Computed values

W self-diffusion along the Σ5 (001) twist grain boundary in bcc W was studied in PBEsol (remark: the same calculation in r2SCAN missed its lab check), where its activation enthalpy of diffusion in the [310] direction, including any defect formation enthalpy equals 2.36 eV, its activation enthalpy of diffusion in the [-130] direction, including any defect formation enthalpy equals 2.36 eV and its activation energy difference relative to bulk diffusion, along the easiest direction equals -2.79 eV. The etch step (*Si)2SiBr2 + Br(g) → (*Si)SiBr3 + *Si• (Br• breaking the Si-Si back bond; once the site has reacted with 1 Br2) on Si(100)-(2×1), with one Br on each dimer atom (1.18 nm² cell) was studied in rev-vdW-DF2//r2SCAN+rVV10 (remark: not checked against measurements; includes the strain of a crowded layer; one ligand starts as a bridge to another atom; other bonds change too; without the halogen atom's spin-orbit coupling), where its energy of the product relative to the separated reactants equals -1.24 eV.